First-principles data

SrB2PbO6 [R-3], (0001)-plane biaxial strain: +3% / r2SCAN meta-GGA / calculated minimum vertical band gap: 2.849 eV
Ag3AuIn5Sn3 [Cm] / SevenNet-0 (machine-learned potential) / lowest ω_opt(Γ) (< 0 if imaginary): 23.15 cm-1
PdAu2 [Cmmm] / r2SCAN meta-GGA / mass per unit volume: 16.63 g/cm³ / mean NN distance: 2.833 Å / unit-cell edge length a: 4.107 Å / unit-cell edge length b: 12.31 Å / c: 3.954 Å
SrPd2SnP [I4mm], (001)-plane biaxial strain: +2.4% / MACE-MPA-0 (machine-learned potential) / strain-induced change in total energy: 4.065 meV atom⁻¹ / direction-averaged in-plane stress σip (positive for tension): 1.370 GPa